DFT results

Formula, System, Theory, Remark, Result
non-crystalline InGaZnO4 formed by cooling at 3 kelvin per picosecond, "In atom (with a share of the trapped electrons; neighbours O at 2.14, 2.18 and 2.29 Å; nearest metal In at 2.84 Å; 3.81 Å from the defect) at an O vacancy holding one H (charge -1; as H on metal; the missing O was bonded to 1 In, 1 Ga and 2 Zn; nearest metals Zn at 1.6 Å, Zn at 1.9 Å, Ga at 2.2 Å, In at 2.6 Å and Ga at 3.0 Å)", LAK on r2SCAN geometries, "such values missed their lab check, which had only other elements; a learned potential made the glass; metals trap two of the electrons, and in HSE06 such forms are almost never as stable as charge +1", C_Q(¹¹⁵In) -335 MHz; η (EFG) 0.69
"Si(OH)3–OSi(OH)3 + H2O (aqueous Si–O cleavage, SiO2 cluster model)", "1 further explicit water, in pure water, associative path", B3LYP-D4/C-PCM, this method missed its lab check, increase in Gibbs energy at 25 °C across the pair of points setting the barrier in ωB97M-V 114.0 kJ/mol
α-cristobalite SiO2(101) with 4.9 single silanols per nm², "band of the bend of OH bonded to Si (the highest in wavenumber of 3 such; one mode per cell) at the reacting site after the step Mo(CO)6 → Mo(CO)5* + CO, 1.6 nm² cell", PBEsol, such values missed their lab check in r2SCAN+rVV10; the product may have lower forms, harmonic frequency 963 cm^-1
amorphous 1:1:2 indium-gallium-zinc oxide, "O atom (bonded to 2 Ga and 2 Zn; 2.51 Å from the defect) at interstitial H (charge -1; as H on metal; nearest metals Zn at 1.7 Å, Ga at 1.7 Å, Zn at 2.9 Å, Zn at 3.0 Å and In at 3.3 Å)", r2SCAN, such values missed their lab check; a learned potential made the glass; usually not the lowest form at this charge; includes a lasting rearrangement of the glass, ¹⁷O quadrupole coupling constant (C_Q) 2.75 MHz; η (EFG) 0.64
chlorine-covered silicon (001)-2×1 surface containing rebonded SB steps, "reaction SiH3(g) + Cl* → SiH3Cl(g) (abstraction by a radical) at a surface Si atom that is rebonded to a step, 4.73 nm² slab cell", r2SCAN+rVV10, not checked against measurements, "net reaction energy including product desorption, from separated reactants to separated products -0.49 eV; reaction energy from separated reactants to adsorbed products, before desorption -0.86 eV; desorption energy E_des (gaseous product) 0.37 eV"
gas-phase dissociative ionization e⁻ + AlBr3(thf) → AlBr2(thf) + Br⁺ + 2 e⁻, thf: tetrahydrofuran, ωB97M-V//ωB97X-D3(BJ), not checked against measurements, thermodynamic energy threshold E_thr at 0 K 16.33 eV
Mo(321) with adsorbed SiHF3, -, optB88-vdW//rev-vdW-DF2, "the same calculation in rev-vdW-DF2 missed its lab check on binding energies; some starts fell apart, so it may be short-lived", free energy of adsorption with harmonic vibrational contributions at 200 °C and 10 Pa 0.70 eV; free energy of adsorption with harmonic vibrational contributions at 300 °C and 10 Pa 0.92 eV; free energy of adsorption with harmonic vibrational contributions at 400 °C and 10 Pa 1.14 eV
clean (10-10)-oriented AlN surface, "reaction H2O(g) → OH* + H* (dissociative adsorption; OH goes to the Al atom and H to the N atom) at two top atoms that surface each other across a trough (bare Al and bare N), 1.23 nm² slab cell", r2SCAN+rVV10, -, product-state bond length of the newly formed O–Al bond 1.75 angstrom; product-state bond length of the newly formed H–N bond 1.03 angstrom